Simulation summary

Ru₂Al₃ intermetallic (space group I4/mmm, No. 139), Sn substitutional on Al (Sn(Al)) (next to 6 Al and 8 Ru), 1 out of 15
functional: PBE
density of states within about 0.4 eV of the Fermi energy: 0.284 states/eV per atom

Ta₂RuCo intermetallic (space group P4/mmm, No. 123), (110) facet, thickness t = 6.4 Å
functional: PBEsol
remark: not the ground state
density of states within about 0.2 eV of the Fermi energy: 0.820 states/eV per atom
spin polarisation near the Fermi level: -18.40 %
highest spin magnetic moment among all atomic sites: 0.995 Bohr magnetons

VReB₄ (vanadium rhenium boride) (space group P6̄m2, No. 187), neutral Re monovacancy (v(Re)), relative to the pure elements, supercell of 24 atoms
functional: PBEsol
formation energy: 6.70 eV

Sb₂SSeI₂ (space group Pmn2₁, No. 31), neutral Sb monovacancy (V(Sb)) (5-fold site), 24-atom host supercell
functional: PBE+D3(BJ)
average outward breathing displacement of the defect's nearest neighbours: -0.558 angstrom
maximum host-atom displacement Δr_max: 2.200 angstrom

CrTiZrN₃ (chromium titanium zirconium nitride) (space group Imm2, No. 44)
functional: PBE
density of states within about 0.4 eV of the Fermi energy: 0.383 states/eV per atom
spin polarisation near the Fermi level: -9.98 %
highest spin magnetic moment among all atomic sites: 2.411 Bohr magnetons

Si₄GeC₃ (space group P4̄3m, No. 215)
functional: PET-OMat-S (machine-learned potential)
transverse wave speed c_T in a polycrystalline solid: 5.643 km/s
Debye temperature from elastic wave velocities: 792.1 K

HfZrCN (space group P4/mmm)
functional: PET-OMat-S (machine-learned potential)
elastic stiffness constant C44: 148.5 GPa

gallium nitride (GaN), (101̄0) facet, thickness t = 8.4 Å
functional: PBE+D3
remark: doubtful: it includes the strain energy of another functional's geometry
surface energy: 1.90 J/m²